First-principles data

Crystal	Space group	Case	Method	Remark	Result	experiment
Sr2TiRuO6 (strontium titanium ruthenium oxide)	P4/mmm, No. 123	under biaxial strain of +1.2% in the (100) plane	GGA-PBEsol	doubtful	energy relative to the unstrained cell 3.305 meV/atom; mean in-plane stress, positive in tension 3.901 GPa	-
zirconium silicon sulfide	P4/nmm, No. 129	under uniaxial strain of +1.6% in the [100] direction	GGA-PBEsol	-	lowest optical phonon at the zone centre (negative if imaginary) 129.0 cm⁻¹	-
CdCoO2 (cadmium cobalt oxide)	R-3m, No. 166	-3.6% (11-20) biaxial strain, out-of-plane dimension fixed	GGA-PBEsol	-	magnetic moment 0.75 μB/atom	-
titanium dioxide	P6_422, No. 181	-3% (0001) biaxial strain, out-of-plane dimension fixed	GGA-PBEsol	-	calculated band gap 3.64 eV	TiO2 (TiO2(B)): band gap = 3.0 eV (n-type)
LiNbO3	C2/m	-	GGA-PBEsol	-	hole mass (harmonic mean over directions) 1.458 m_e	-
NaBiSe2 (sodium bismuth selenide)	R-3m, No. 166	-	PET-MAD-S 1.6 (machine-learned potential)	-	volume 27.1 Å³/atom	-
Ge1 S7 Sb1 Y3	P3m1, No. 156	in the GeBi3SbS7 lattice	HSE06	-	calculated smallest direct gap 1.816 eV	-
Re1 S2 Te2 V1	P-6m2, No. 187	-	rev-vdW-DF2	-	volume 21.3 Å³/atom	-
ordered W0.5Mo0.5SeTe	P-6m2, No. 187	under biaxial strain of +1.5% in the (0001) plane	GW (G0W0 from PBE)	doubtful: the step to a band edge, which was taken from another method's bands, may not hold here	calculated band gap 0.70 eV	-
PbCd2Se3	Imm2	-	GGA-PBE	-	volume 33.5 Å³/atom	-
InGa3Al2N6	Cm	-	PET-OMat-S (machine-learned potential)	-	volume 12.0 Å³/atom	-
NbPtTe4 (niobium platinum telluride)	P2/m, No. 10	-	GGA-PBE	doubtful: it includes the strain energy of another functional's geometry	formation energy -0.19 eV/atom	-
CdHgSSe	R3m	-1.5% uniaxial strain along [0001]	GGA-PBEsol	-	mean transverse strain 0.478 %	-
Hf3Al3C5 (hafnium aluminum carbide)	P6_3/mmc, No. 194	under biaxial strain of -1% in the (0001) plane	r²SCAN	-	density of states within about 0.4 eV of the Fermi level 0.074 states/eV per atom	-
PbCdSnH2 (lead cadmium tin hydride)	P3m1, No. 156	-	GGA-PBEsol	-	volume 18.6 Å³/atom	-
ordered Hf0.25Ti0.75O2	C2/m, No. 12	-	optB88-vdW	-	volume 11.1 Å³/atom	-